DFT results

Boltzmann equation in r2SCAN run on AlSiCN (#31), temperature: 300 finished: mean lattice thermal conductivity in r2SCAN at 300 K = 255.36 W/(m K), lattice thermal conductivity in its worst direction at 300 K by the Boltzmann equation in r2SCAN = 234.38 W/(m K), ratio of the best direction's lattice thermal conductivity to the worst's at 300 K by the Boltzmann equation in r2SCAN = 1.26, mean width of the phonons, as a share of their frequency, at 300 K by the Boltzmann equation in r2SCAN = 0.18 %, share of the lattice thermal conductivity that is tunnelling between modes at 300 K by the Boltzmann equation in r2SCAN = 0.04 %
Boltzmann equation in r2SCAN run on Mg2HgSe3 (#36), temperature: 300 finished: mean lattice thermal conductivity in r2SCAN at 300 K = 1.47 W/(m K), lattice thermal conductivity in its worst direction at 300 K by the Boltzmann equation in r2SCAN = 1.28 W/(m K), ratio of the best direction's lattice thermal conductivity to the worst's at 300 K by the Boltzmann equation in r2SCAN = 1.43, mean width of the phonons, as a share of their frequency, at 300 K by the Boltzmann equation in r2SCAN = 2.63 %, share of the lattice thermal conductivity that is tunnelling between modes at 300 K by the Boltzmann equation in r2SCAN = 7.60 %
Boltzmann equation in r2SCAN run on PaCF (#166), temperature: 300 finished: mean lattice thermal conductivity in r2SCAN at 300 K = 8.15 W/(m K), lattice thermal conductivity in its worst direction at 300 K by the Boltzmann equation in r2SCAN = 4.50 W/(m K), ratio of the best direction's lattice thermal conductivity to the worst's at 300 K by the Boltzmann equation in r2SCAN = 2.22, mean width of the phonons, as a share of their frequency, at 300 K by the Boltzmann equation in r2SCAN = 1.74 %, share of the lattice thermal conductivity that is tunnelling between modes at 300 K by the Boltzmann equation in r2SCAN = 1.84 %
Boltzmann equation in r2SCAN run on Ba2Sc2O5 (#46), temperature: 300 finished: mean lattice thermal conductivity in r2SCAN at 300 K = 3.18 W/(m K), lattice thermal conductivity in its worst direction at 300 K by the Boltzmann equation in r2SCAN = 2.60 W/(m K), ratio of the best direction's lattice thermal conductivity to the worst's at 300 K by the Boltzmann equation in r2SCAN = 1.47, mean width of the phonons, as a share of their frequency, at 300 K by the Boltzmann equation in r2SCAN = 3.43 %, share of the lattice thermal conductivity that is tunnelling between modes at 300 K by the Boltzmann equation in r2SCAN = 14.62 %